Computed values

Q: What does AM05 give for neutral interstitial O in Ru6IrAg in P4/mmm (32-atom cell)?
A: The density of states within about 0.4 eV of the Fermi energy is 1.108 states/eV per atom.